We ran GGA-PBEsol on PdPtCu2 (P4/mmm) (remark: doubtful: the cell and its end members may not have kept one structure) and found that its energy of mixing from PdCu and PtCu in the Pm-3m structure is -11.56 meV/atom.